OsTcTa<sub>2</sub> (space group Fm-3m) by r2SCAN => volume 15.9 Å³/atom
BiNiO<sub>3</sub> (bismuth nickelate) (space group P-1) by r²SCAN+U => volume 11.8 Å³/atom
Hf<sub>3</sub>Rb<sub>2</sub>Te<sub>6</sub> (space group C2/m) by r²SCAN+rVV10 => volume 34.1 Å³/atom
AlZr<sub>3</sub>C<sub>2</sub> (space group P-3m1) by r²SCAN+rVV10 => volume 15.8 Å³/atom